{"formula": "baddeleyite-type HfO₂", "case": "C interstitial (Cᵢ), charge state +1, C1 symmetry", "xc": "DFT (r2SCAN)", "mean C–O distance (defect C to 2 O neighbours) [angstrom]": 1.426, "net spin magnetic moment [μ_B]": 1}